Simulation summary

Q: What does DFT (r2SCAN) give for Zr6HfAl in P-6m2?
A: The calculated Eg is 0.0 eV.

Task: estimate the DFT (PBEsol) result for Sn2GeSi5 in P-42m (+1.5% [110] uniaxial strain) (remark: doubtful: the gap is so narrow that the bands may be crossed or inverted).
Answer: calculated Eg 0.0 eV

Q: What does r2SCANh give for Hf3Se2S3Te in P1?
A: The calculated Eg is 1.3 eV.

Task: estimate the r2SCAN+D4 result for MgCd3SeTe3 in R3m (under +2.4% shear between [11-20] and [0001]).
Answer: calculated Eg 1.3 eV

Task: estimate the DFT (r2SCAN) result for CSi3 in P-6m2.
Answer: calculated Eg 0.0 eV

Task: estimate the HISS result for Au3Sn6BiSb2 in C2/m (+1.5% [001] uniaxial strain).
Answer: calculated Eg 0.0 eV

Q: What does hybrid DFT (HSE06) give for MgCdZn2Se2S2 in C2 (-2.25% biaxial strain in the (001) plane, other dimensions held)?
A: The calculated Eg is 2.9 eV.

Q: What does hybrid DFT (HSE06) give for rock-salt cadmium(II) sulfide in Fm-3m?
A: The calculated Eg is 1.2 eV.
In the lab, CdS (phase not stated) shows a band gap of 2.4 eV (bulk crystal).

Task: estimate the SOGGA11-X result for CsRbH2I4 in I422.
Answer: calculated Eg 6.0 eV

Task: estimate the HSEsol result for ScSnSbTe4 in R3m (+2% [0001] uniaxial strain).
Answer: calculated Eg 0.7 eV

Q: What does hybrid DFT (HSE06) give for HfNbCN in I41md?
A: The calculated Eg is 0.0 eV.

Task: estimate the WC result for Sc2InAlN4 in R3m.
Answer: calculated Eg 0.9 eV

Q: What does DFT (PBEsol) give for YInCu2Te4 in P2/m?
A: The calculated Eg is 0.0 eV.

Task: estimate the DFT (PBEsol) result for Na2LaBiSe4 in P2/m.
Answer: calculated Eg 1.5 eV

Task: estimate the HSE12s result for VHf2WC4 in Pmmm.
Answer: calculated Eg 0.0 eV

Task: estimate the HSEsol result for RbKCd2As2 in P4mm.
Answer: calculated Eg 0.7 eV